Computed values

[PBE] SrMnSb₂ (Pnma): energy of formation = -0.50 eV per atom
[r2SCAN] ScZrGe₂ (Amm2): volume = 18.9 Å³ per atom
[PBE] ScNi₄Zn₃ (P4/mmm): volume = 12.9 Å³ per atom
[r2SCAN] Mn₂Ni₄AlSi (R3̄m): largest atomic moment = 3.59 μB, magnetisation = 1.12 T, size of the spin polarisation at Fermi level = 37 %, lead of parallel spins over the best other order = 87 meV per magnetic atom
[PBEsol+DMFT at 600 K] NiMnO₂(OH) (Cmc2₁): magnetic ions' share of the states at the poorer edge of the gap by DMFT, taken as 0 if there is no gap or a wide band sets it = 55 %
[r²SCAN+U] Ba₁₀LaVO₁₃ (P4mm): energy of formation = -2.92 eV per atom
[r²SCAN+rVV10] TaI₅ (P1̄): density = 5.80 g/cm³, energy above competing phases = -89 meV/atom, cohesive energy = 3.13 eV/atom [experiment: TaI5 (hexagonal): density = 5.8 g/cm³ (298 K)]
[r2SCAN] NaCaZr₂F₁₁ (Cm): volume = 15.6 Å³ per atom
[PBE] half-Heusler TiIrSn: net moment = 0.11 μB per atom
[r2SCAN] IrAsS (Pca21): volume = 16.4 Å³ per atom
[r2SCAN] NaV3Se4 (C2/m): density = 5.29 g/cm³, energy above competing phases = 38 meV/atom, cohesive energy = 4.22 eV/atom, states at Fermi level = 0.19 per eV per atom
[r²SCAN+rVV10] K₄CrAgP₃ (P2₁/m): largest atomic moment = 3.11 μB, magnetisation = 0.00 T, lead of parallel spins over the best other order = -145 meV per magnetic atom
[the free ion's multiplets] YbBr3 (R-3): free f ion's effective moment at 300 K = 4.5 μB
[PBE] Ba₄PrBiSe₄ (I4/mmm): energy of formation = -1.83 eV per atom
[PBE] MnCuSb6Te2 (P-3m1): density = 5.88 g/cm³, energy above competing phases = 32 meV/atom, cohesive energy = 2.87 eV/atom, states at Fermi level = 0.29 per eV per atom
[r2SCAN] Ca6Y7Sb3O24 (P-1): net moment = 0.00 μB per atom